{"formula": "BaIrCuAl5", "sg": "Imm2", "xc": "PBEsol + SOC", "Tc using a Morel–Anderson pseudopotential μ* of 0.10 [K]": 0.00, "Tc using a Morel–Anderson pseudopotential μ* of 0.16 [K]": 0.00}